Calculations on BiInLi4O6 (space group C2) with r2SCAN yield an electron occupation of the 6s subshell per bismuth atom of 1.0, a centroid of the occupied Bi 6s PDOS (E_VBM = 0) of -8.17 eV, an electron occupation of the 6p subshell per bismuth atom of 1.1, a centroid of the occupied Bi 6p PDOS (E_VBM = 0) of -3.59 eV, an electron occupation of the 5s subshell per indium atom of 0.6 and a centroid of the occupied In 5s PDOS (E_VBM = 0) of -4.41 eV.